{"formula": "(100) BaCdBiF surface", "sg": "P4/nmm, tetragonal", "case": "d_slab = 4.6 Å", "xc": "r2SCAN", "electron affinity χ [eV]": 2.8}
{"formula": "B4PAs2Sb", "sg": "Cm", "case": "(010) surface, 8.5 Å film", "xc": "HSE06", "electron affinity χ [eV]": 4.5}